First-principles data

formula, space group, functional, ρ [g/cc], signed distance to the hull of all other phases (positive above) [meV per atom], cohesive energy per atom [eV atom⁻¹]
TlInSeS, R3m, r2SCAN+rVV10, 7.08, 18, 3.37